Computed values

Formula & Functional & Remark & ΔH$_{rxn}$ at 298 K [kJ mol⁻¹] & Reaction Gibbs free energy (T = 100 °C, p = 1 bar) [kJ mol⁻¹] & Reaction Gibbs free energy (T = 200 °C, p = 1 bar) [kJ mol⁻¹] & Reaction Gibbs free energy (T = 300 °C, p = 1 bar) [kJ mol⁻¹] & Reaction Gibbs free energy (T = 400 °C, p = 1 bar) [kJ mol⁻¹] \\
\hline
gas-phase oxidative-addition pathway from Co(CO)$_{2}$(NO) + HCl to CoHCl(CO)$_{2}$(NO) & ωB97M-V//ωB97X-D3(BJ) & this method missed its lab check on transition metals' reaction enthalpies; spin-contaminated; the path may end in a higher isomer of the product & -22.0 & 32.8 & 47.9 & 63.1 & 78.2 \\